Computed values

transition-state theory on ωB97M-V//r2SCAN+rVV10 run on amorphous SiO2 with 4.1 OH/nm², reaction O-H* + MoO2Cl2 → O-MoO2Cl* + HCl at a full inhibitor layer of pyridine (bound by pyridine → pyridine*; 2.1 per nm²), surface cell area 1.45 nm², p = 10 Pa (remark: not checked against measurements; one patch of a glass that a learned potential made; the slab has a lower form; with estimated vibrations) finished: activation energy for reaction out of the adsorbed state from the Arrhenius equation at 400 °C = 1.10 eV, log10(k/s⁻¹) from the adsorbed state at 400 °C = 5.0, log10 of the reverse rate constant in s⁻¹ at 400 °C = 12.2, log10 of the probability of reaction per gas-surface collision at 400 °C = -4.8
transition-state theory on HSE06-D3(BJ)//r2SCAN+rVV10 run on (110)-oriented silicon terminated with one hydrogen per topmost surface atom, reaction Si-H* + SiMe3(NMe2) → Si-SiMe3* + HNMe2 (SiMe3(NMe2) = (dimethylamino)trimethylsilane), surface cell area 1.25 nm², p = 10 Pa (remark: r2SCAN+rVV10 missed its lab check on sticking probabilities; a higher saddle may lie on the way; the saddle covers only part of the step) finished: activation energy for reaction out of the adsorbed state from the Arrhenius equation at 250 °C = 1.72 eV, log10(k/s⁻¹) from the adsorbed state at 250 °C = -6.5, log10 of the reverse rate constant in s⁻¹ at 250 °C = -2.5, log10 of the probability of reaction per gas-surface collision at 250 °C = -19.2